First-principles data

Calculations on the etch step (*O)3Si(OH) + HCOOH(g) → (*O)2Si(OCHO)(OH) + *OH (HCOOH breaking the Si-O back bond) on (101)-oriented α-cristobalite SiO2 with 4.9 single surface silanol groups per square nanometer (supercell cross-section 1.63 nm²) with r2SCAN+rVV10 yield a Si-O distance at the transition state (a bond that the reaction forms) of 1.73 Å, a O-H distance at the transition state (a bond that the reaction forms) of 1.00 Å, a O-H distance at the transition state (a bond that the reaction breaks) of 1.65 Å and a Si-O distance at the transition state (a bond that the reaction breaks) of 2.23 Å. Calculations on the etch step (*Si)SiF3 + H2O(g) → *SiH + SiF3(OH)(g) (H2O breaking the last Si-Si back bond) on H-terminated Si(111) with one H per top-layer Si atom (1.15 nm^2 surface supercell) with r2SCAN+rVV10 yield a Si-O distance at the transition state (a bond that the reaction forms) of 1.74 Å, a Si-H distance at the transition state (a bond that the reaction forms) of 1.94 Å, a O-H distance at the transition state (a bond that the reaction breaks) of 1.13 Å, a Si-Si distance at the transition state (a bond that the reaction breaks) of 2.88 Å and a lower bound on the transition state's imaginary frequency of 928 cm-1.